First-principles data

rVV10 gives Ge3 Si1 [Pmma, no. 51] (+3% biaxial strain in the (010) plane) a lowest ω_opt(Γ) (< 0 if imaginary) of 66.74 cm^-1. r²SCAN+D3(BJ) predicts that boron monoselenide (BSe) [R-3m, no. 166] has a lowest ω_opt(Γ) (< 0 if imaginary) of 132.8 cm^-1, a mean phonon thermal conductivity κ_ph at a temperature of 300 K of 76.31 W m⁻¹ K⁻¹, a κ_L perpendicular to c at room temperature of 112.5 W m⁻¹ K⁻¹ and an average κ_L at room temperature (isotopically pure) of 160.6 W m⁻¹ K⁻¹.